According to ωB97M-V//r²SCAN+rVV10, acetic acid adsorbed on bare amorphous InGaZnO4 (coverage 0.86 per nm², reacted: split into C2H3O2 (on In and Zn) and H (on O), 1 O-H bond opened) (remark: not checked against measurements; one small patch, and a learned potential made the glass; other products may be lower) has a reactive adsorption energy from the gas (negative if exothermic) of -2.50 eV.
At the ωB97X-D3(BJ) level, the gas-phase reaction Si(CH3)3(OCH3) + cyclo[OSiH2OSiH2OSiH2] → Si(CH3)3(OSiH2OSiH2OSiH2OCH3) (second reactant: a molecular model of a siloxane ring of three Si; surface modeled: silica) shows an activation entropy at 298 K and 1 bar (from separated reactants, singlet path) of -204.3 J/(mol K) and a zero-point contribution to the activation enthalpy (from separated reactants, singlet path) of 9.8 kJ/mol.
According to transition-state theory on rev-vdW-DF2//r²SCAN+rVV10, the reaction C4H9S* → C4H8 + SH* at a full inhibitor layer of butanethiol (bound by BuSH + NH2* → C4H9S* + NH3; 3.4 per nm²) on Si(100)-(2×1), with one NH2 and one H on each dimer, and every NH2 on the same side of the row (1.18 nm² cell) (remark: r2SCAN+rVV10 missed its lab check on layers' densities and losses) has a Arrhenius activation energy of the forward reaction (250 °C) of 2.23 eV, a log10 of the rate constant of the forward reaction in s⁻¹ (250 °C) of -6.7, a log10 of the reverse rate constant in s⁻¹ (250 °C) of -3.5, a Arrhenius activation energy of desorption of the gaseous product (250 °C) of 0.34 eV and a log10 of the rate constant of desorption of the gaseous product in s⁻¹ (250 °C) of 12.3.
According to ωB97M-V//ωB97X-D3(BJ), the gas-phase dissociation InO⁺ (in loosely held pieces) → In⁺ + O (remark: not checked against measurements) has a dissociation energy at 0 K of 0.21 eV.
At the DFT-PBEsol level, P substituting for Al at the Σ3 (112)[1-10] symmetric tilt grain boundary in CsCl-type IrAl (one solute atom per 0.88 nm²) (remark: not checked against measurements) shows a segregation energy from a substitutional site in bulk IrAl (negative if bound) (most stable site) of -0.94 eV.
According to B2GP-PLYP-D3(BJ)//ωB97X-D3(BJ), the gas-phase dissociative ionization e⁻ + HOI → OH⁺ + I + 2 e⁻ (remark: not checked against measurements) has a thermochemical threshold energy at 0 K of 14.84 eV.
According to ωB97M-V//ωB97X-D3(BJ), gas-phase negative ion formation via e⁻ + PtO(OH) → Pt(OH) + O⁻ (remark: not checked against measurements; unsure, as CCSD(T) disagrees) has a thermochemical threshold energy at 0 K of 2.64 eV.
According to transition-state theory on optB88-vdW//r²SCAN+rVV10, the reaction [C2H3O2]* + Mo(MeCp)(CO)2(NO) → [C2H3O2]Mo(MeCp)(CO)(NO)* + CO (Mo(MeCp)(CO)2(NO) = dicarbonyl(methylcyclopentadienyl)(nitrosyl)molybdenum) at a full inhibitor layer of acetic acid (bound by AcOH + OH* → C2H3O2* + H2O; 5.4 per nm²), less one molecule per cell, on amorphous Al2O3 with 7.2 OH per nm² (1.11 nm² cell, gas at 10 Pa) (remark: not checked against measurements; an unconfirmed saddle; one patch of a glass that a learned potential made; the reference layer relaxed to a lower form; the slab has a lower form; with estimated vibrations) has a Arrhenius activation energy of the reaction from the adsorbed state (250 °C) of 1.86 eV, a log10 of the rate constant of the reaction from the adsorbed state in s⁻¹ (250 °C) of -5.0, a log10 of the reverse rate constant in s⁻¹ (250 °C) of 7.1 and a log10 of the reaction probability per collision (250 °C) of -13.0.
According to optB86b-vdW on r²SCAN geometries, Co on N's site in Nb4N3 (space group I4/mmm) (the lowest of the inequivalent sites) (remark: not checked against measurements) has a solution energy (against bulk Co and N2) of 5.12 eV.
According to transition-state theory on rev-vdW-DF2//r²SCAN+rVV10, the reaction [C5H7O2]* + Ru(tmm)(CO)3 → [C5H7O2]Ru(tmm)(CO)2* + CO (Ru(tmm)(CO)3 = tricarbonyl(trimethylenemethane)ruthenium) at a full inhibitor layer of acetylacetone (enol) (bound by Hacac → C5H7O2* + ½ H2; 3.4 per nm²), less one molecule per cell, on bare TiN(100) slab (1.78 nm² cell, gas at 10 Pa) (remark: not checked against measurements; a structure isn't fully relaxed; from a constrained structure, not a true saddle; with estimated vibrations) has a log10 of the reaction probability per collision (250 °C) of -29.5.
According to optB88-vdW//rev-vdW-DF2, Ni(CH2CHCH)Cp adsorbed on Ni(111) (remark: the same calculation in rev-vdW-DF2 missed its lab check) has a formation energy (against Ni(s), CH4(g) and H2(g)) of 7.72 eV.
At the DFT-r2SCAN level, a free-standing 0.76 nm thick (110) film of Cu (space group Fm-3m) (6 atomic layers, with 5.5 Cl atoms/nm² adsorbed in an ordered layer on the top face) shows a relaxed interlayer spacing (layers 1 and 2 from the top) of 1.256 Å, a relaxed interlayer spacing (layers 2 and 3 from the top) of 1.235 Å and a relaxed interlayer spacing (layers 3 and 4 from the top) of 1.281 Å.
According to r²SCAN+rVV10//rev-vdW-DF2, the reaction Si2H6* → 2 SiH3* on Co/Si-terminated CoSi2(110) (remark: the same calculation in rev-vdW-DF2 missed its lab check; it probably has a faster way to split; no saddle was found on the path; a reactant or product has no intact minimum) has an energy of the proposed path's top relative to the gas-phase reactant of -0.28 eV.
According to ωB97M-V/SMD//B3LYP-D4, Ge–H bond cleavage in the germanium cluster model GeH(GeH$_3$)$_2$-H by OH⁻ in aqueous solution (no further explicit waters, etchant at 1 mol/L, direct path with no adduct) (remark: this method missed its lab check; rough, as its top isn't a saddle; with so few waters the separated reactants lie too high, so the etchant seems too reactive; ωB97M-V's barriers for Ge and SiGe are far above those from measured etch rates) has a gas-phase electronic part of the Gibbs energy barrier at 25 °C of -51.0 kJ/mol, a continuum solvation part of the Gibbs energy barrier at 25 °C of 105.8 kJ/mol, a zero-point part of the Gibbs energy barrier at 25 °C of -3.4 kJ/mol, a thermal enthalpy part of the Gibbs energy barrier at 25 °C of -0.2 kJ/mol and an entropic (-TΔS) part of the Gibbs energy barrier at 25 °C of 28.7 kJ/mol.
According to r²SCAN on r²SCAN+rVV10 geometries, an N atom (bonded to 2 H and N, and to Ti of the surface) of intact adsorbed N2H4 on bare (001) surface of C54-TiSi$_2$ (coverage 0.64 per nm²) (remark: the thin slab distorts; the surface is metastable, as it has a lower form) has a Bader charge of N (ground state) of -0.90 e, a Bader charge of N (with the core hole, counting its charge) of -1.05 e and an adsorbate's gain of Bader electrons with the core hole (which overstates the charge transfer) of 0.45.
At the RPBE//rev-vdW-DF2 level, an adlayer of atomic Br on Al-terminated γ-TiAl(110) (1.37 nm² cell) (remark: not checked against measurements; the surface itself rearranges) shows a mean formation energy per adsorbate (4.4 per nm², against Br2(g)) of -1.57 eV, a mean formation energy per adsorbate (5.8 per nm², against Br2(g)) of -1.55 eV and a mean formation energy per adsorbate (7.3 per nm², against Br2(g)) of -1.50 eV.
At the r²SCAN+rVV10//rev-vdW-DF2 level, the reaction RhO(hfac)* → RhO* + hfac* on Rh(211) (hfac: hexafluoroacetylacetonate) (remark: this method puts whole depositions too far uphill; the slab's lower magnetic state isn't used) shows a reaction energy (each species adsorbed separately) of -0.18 eV.
At the PBE0-D3(BJ) level, gaseous AlEt2 shows a Al-C distance (centre to ligand) of 1.980 Å, an intrinsic atomic orbital charge on the central Al of 0.71 e and a Bader charge on the central Al of 1.47 e.
According to ωB97M-V/SMD//B3LYP-D4 with 12 explicit outer waters, the acid dissociation equilibrium C$_3$H$_6$O$_3$ ⇌ H⁺ + C$_3$H$_5$O$_3$⁻ in aqueous solution (ligand, in any protonation state: L-lactate) (remark: the method's mean absolute error on like measurements is 1.1 log units) has a pKa at 25 °C of 2.3 and a standard Gibbs energy of reaction at 25 °C of 13.3 kJ/mol.
At the DFT-r2SCAN level, an O atom (bonded to 1 Ga and 2 Zn; to 1 Ga and 3 Zn without the defect; 1.64 Å from the defect) at interstitial H (charge -1; as a hydroxyl; nearest metals Ga at 2.3 Å, Ga at 2.5 Å, Ga at 2.6 Å, Zn at 3.1 Å and Zn at 3.1 Å) in non-crystalline Ga-Zn oxide of metal composition Ga:Zn = 1:2 (remark: not checked against measurements; a learned potential made the glass; metals trap two of the electrons, and in HSE06 such forms are almost never as stable as charge +1; without the cell's charged background, about 0.2 eV higher per unit of positive charge; with the core hole its sign may differ) shows an initial-state O 1s binding-energy shift (relative to its element's mean in the defect-free film) of -0.27 eV and an initial-state O 1s binding-energy shift (relative to the same atom without the defect) of -1.31 eV.
At the DFT (LDA) level, zinc blende GaN with As on 8.33% of the anion sites (stress-free, Ga48N44As4 cell) (remark: not checked against measurements) shows a lattice constant a of 4.547 Å.
According to PBE0-D3(BJ)//ωB97X-D3(BJ), the gas-phase reaction Hf(CH3O)(MeCp)2(CH3) + Si(NH2)4 → Hf(CH3O)(MeCp)2(NH2) + Si(CH3)(NH2)3 (second reactant: a molecular model of an amino group; surface modeled: silicon nitride) (remark: not checked against measurements) has a reaction enthalpy at 298 K of -18.8 kJ/mol.
According to transition-state theory on optB88-vdW//r²SCAN+rVV10, tetrakis(dimethylamido)zirconium adsorbed on SiOCH model surface of methylated a-SiO$_2$ (2.8 Si-CH$_3$/nm², 1.4 OH/nm²) (1.45 nm² cell, gas at 10 Pa) (remark: not checked against measurements; one patch of a glass that a learned potential made; the slab may have a lower form) has a log10 of the equilibrium fractional coverage by the intact molecule, ignoring reactions (250 °C) of -6.0.
According to DFT (LDA), Hf-substituted wurtzite Al$_{0.75}$Sc$_{0.25}$N (cation-site fraction 6.25%) with compensating cation vacancies (cation-site fraction 2.08%) ((0001) film at +1% biaxial strain, one quasi-random Al32Sc12Hf3N48 cell, single domain) (remark: the same calculation in r2SCAN+rVV10 missed its lab check) has a piezoelectric constant d33,f of a clamped film (along its normal) of 19.88 pm/V.